{"compound": "ZnGaInO4", "space_group": "P2/m", "system": "magnesium–vacancy complex (MgZn–VO), with its cations ordered, on the O site with 3 In + 1 Zn neighbours at a mean 2.12 Å, net spin 1 μB at charge +1 and 0 μB at charge 0, in a metastable form at charge 0", "method": "DD-r²SCAN", "remark": "one charge is never the lowest (negative U); the pair isn't bound at some charges; such values missed their lab check", "relaxation energy (charge +1, from the geometry of charge 0) [eV]": 1.03, "Huang Rhys factor (charge +1, from the geometry of charge 0)": 41, "effective phonon energy (charge +1, along the +1/0 configuration coordinate) [meV]": 21, "relaxation energy (charge 0, from the geometry of charge +1) [eV]": 0.86, "Huang Rhys factor (charge 0, from the geometry of charge +1)": 32, "effective phonon energy (charge 0, along the +1/0 configuration coordinate) [meV]": 21}
{"compound": "monoclinic HfO2", "system": "silver substitutional on hafnium (AgHf), net spin 1 μB at charge 0 and 0 μB at charge -1", "method": "HISS", "remark": "one charge is never the lowest (negative U); such values missed their lab check", "relaxation energy (charge 0, from the geometry of charge -1) [eV]": 1.44, "Huang Rhys factor (charge 0, from the geometry of charge -1)": 45, "effective phonon energy (charge 0, along the 0/-1 configuration coordinate) [meV]": 28, "relaxation energy (charge -1, from the geometry of charge 0) [eV]": 1.56, "Huang Rhys factor (charge -1, from the geometry of charge 0)": 46, "effective phonon energy (charge -1, along the 0/-1 configuration coordinate) [meV]": 30}
{"compound": "4H-SiC", "space_group": "P63mc", "system": "N on C's site next to interstitial H, on the quasi-cubic site of C, net spin 0 μB at charge +2 and 1 μB at charge +1", "method": "HISS", "remark": "it has rearranged away from the named sites; one charge is never the lowest (negative U); the pair isn't bound at some charges; from an extrapolated curve; such values missed their lab check", "relaxation energy (charge +1, from the geometry of charge +2) [eV]": 1.64}
{"compound": "α-quartz SiO2", "space_group": "P3221", "system": "carbon at an interstitial site (C_i), net spin 1 μB at charge -1 and 0 μB at charge -2", "method": "HISS", "remark": "such values missed their lab check", "relaxation energy (charge -1, from the geometry of charge -2) [eV]": 1.40, "Huang Rhys factor (charge -1, from the geometry of charge -2)": 25, "effective phonon energy (charge -1, along the -1/-2 configuration coordinate) [meV]": 49, "relaxation energy (charge -2, from the geometry of charge -1) [eV]": 1.43, "Huang Rhys factor (charge -2, from the geometry of charge -1)": 23, "effective phonon energy (charge -2, along the -1/-2 configuration coordinate) [meV]": 53}
{"compound": "beta-Si3N4", "space_group": "P63/m", "system": "Sb on Si's site, net spin 0 μB at charge -1 and 1 μB at charge -2", "method": "HSE06 hybrid DFT", "remark": "it has rearranged away from the named sites; such values missed their lab check", "relaxation energy (charge -1, from the geometry of charge -2) [eV]": 1.06, "Huang Rhys factor (charge -1, from the geometry of charge -2)": 24, "effective phonon energy (charge -1, along the -1/-2 configuration coordinate) [meV]": 39, "relaxation energy (charge -2, from the geometry of charge -1) [eV]": 0.98, "Huang Rhys factor (charge -2, from the geometry of charge -1)": 25, "effective phonon energy (charge -2, along the -1/-2 configuration coordinate) [meV]": 33}
{"compound": "diamond-cubic Ge", "space_group": "Fd-3m", "system": "N on Ge's site, net spin 1 μB at charge 0 and 0 μB at charge -1, in a metastable form at charge 0", "method": "DD-r²SCAN", "remark": "from an extrapolated curve; such values missed their lab check", "relaxation energy (charge 0, from the geometry of charge -1) [eV]": 0.35, "Huang Rhys factor (charge 0, from the geometry of charge -1)": 22}
{"compound": "GaN", "system": "native nitrogen interstitial (N_i), net spin 2 μB at charge +1 and 1 μB at charge 0", "method": "r2SCAN meta-GGA", "remark": "such values missed their lab check", "relaxation energy (charge +1, from the geometry of charge 0) [eV]": 0.95, "Huang Rhys factor (charge +1, from the geometry of charge 0)": 27, "effective phonon energy (charge +1, along the +1/0 configuration coordinate) [meV]": 31, "relaxation energy (charge 0, from the geometry of charge +1) [eV]": 0.81, "Huang Rhys factor (charge 0, from the geometry of charge +1)": 22, "effective phonon energy (charge 0, along the +1/0 configuration coordinate) [meV]": 33}
{"compound": "diamond cubic Si", "space_group": "Fd-3m", "system": "Au on Si's site, net spin 1 μB at charge 0 and 0 μB at charge -1", "method": "DD-r²SCAN", "remark": "the spin is unsure; such values missed their lab check", "relaxation energy (charge 0, from the geometry of charge -1) [eV]": 0.12, "Huang Rhys factor (charge 0, from the geometry of charge -1)": 7.5, "effective phonon energy (charge 0, along the 0/-1 configuration coordinate) [meV]": 16, "relaxation energy (charge -1, from the geometry of charge 0) [eV]": 0.12, "Huang Rhys factor (charge -1, from the geometry of charge 0)": 7.8, "effective phonon energy (charge -1, along the 0/-1 configuration coordinate) [meV]": 16}
{"compound": "alpha-Al2O3", "space_group": "R-3c", "system": "bromine substitutional on oxygen (BrO), net spin 1 μB at charge +2 and 0 μB at charge +1, in a metastable form at charge +1", "method": "HISS", "remark": "one charge is never the lowest (negative U); such values missed their lab check", "relaxation energy (charge +2, from the geometry of charge +1) [eV]": 1.36, "Huang Rhys factor (charge +2, from the geometry of charge +1)": 24, "effective phonon energy (charge +2, along the +2/+1 configuration coordinate) [meV]": 48, "relaxation energy (charge +1, from the geometry of charge +2) [eV]": 1.56, "Huang Rhys factor (charge +1, from the geometry of charge +2)": 26, "effective phonon energy (charge +1, along the +2/+1 configuration coordinate) [meV]": 53}
{"compound": "wurtzite ZnO", "space_group": "P63mc", "system": "vacancy of Zn, net spin 3 μB at charge +1 and 2 μB at charge 0", "method": "HSE06 hybrid DFT", "remark": "such values missed their lab check", "relaxation energy (charge +1, from the geometry of charge 0) [eV]": 0.56, "Huang Rhys factor (charge +1, from the geometry of charge 0)": 18, "effective phonon energy (charge +1, along the +1/0 configuration coordinate) [meV]": 23, "relaxation energy (charge 0, from the geometry of charge +1) [eV]": 0.63, "Huang Rhys factor (charge 0, from the geometry of charge +1)": 18, "effective phonon energy (charge 0, along the +1/0 configuration coordinate) [meV]": 28}
{"compound": "β-Ga2O3", "space_group": "C2/m", "system": "vacancy of Ga, on the Ga site with 4 O neighbours at a mean 1.84 Å, net spin 1 μB at charge 0 and 2 μB at charge -1, in a metastable form at charge 0", "method": "HISS", "remark": "one charge is never the lowest (negative U); may be a broken-symmetry spin state; such values missed their lab check", "relaxation energy (charge 0, from the geometry of charge -1) [eV]": 1.35, "Huang Rhys factor (charge 0, from the geometry of charge -1)": 34, "effective phonon energy (charge 0, along the 0/-1 configuration coordinate) [meV]": 34, "relaxation energy (charge -1, from the geometry of charge 0) [eV]": 1.65, "Huang Rhys factor (charge -1, from the geometry of charge 0)": 38, "effective phonon energy (charge -1, along the 0/-1 configuration coordinate) [meV]": 39}
{"compound": "zinc-blende Si0.5Ge0.5", "space_group": "F-43m", "system": "silicon monovacancy (VSi), an ordered alloy, net spin 3 μB at charge -1 and 2 μB at charge -2", "method": "r2SCAN meta-GGA", "remark": "the spin is unsure; such values missed their lab check", "relaxation energy (charge -1, from the geometry of charge -2) [eV]": 0.13, "Huang Rhys factor (charge -1, from the geometry of charge -2)": 10, "effective phonon energy (charge -1, along the -1/-2 configuration coordinate) [meV]": 13, "relaxation energy (charge -2, from the geometry of charge -1) [eV]": 0.09, "Huang Rhys factor (charge -2, from the geometry of charge -1)": 7.7, "effective phonon energy (charge -2, along the -1/-2 configuration coordinate) [meV]": 11}
{"compound": "monoclinic ZrO2", "system": "sulfur substitutional on oxygen (SO), on the O site with 3 Zr neighbours at a mean 2.09 Å, net spin 0 μB at charge 0 and 1 μB at charge -1", "method": "HISS", "remark": "from an extrapolated curve; such values missed their lab check", "relaxation energy (charge -1, from the geometry of charge 0) [eV]": 0.68, "Huang Rhys factor (charge -1, from the geometry of charge 0)": 14}
{"compound": "hexagonal La2O3", "space_group": "P-3m1", "system": "Zn on La's site, net spin 3 μB at charge +2 and 2 μB at charge +1", "method": "HSE06 hybrid DFT", "remark": "the same atoms are lower as another defect; the spin is unsure; from an extrapolated curve; such values missed their lab check", "relaxation energy (charge +2, from the geometry of charge +1) [eV]": 0.94, "Huang Rhys factor (charge +2, from the geometry of charge +1)": 35}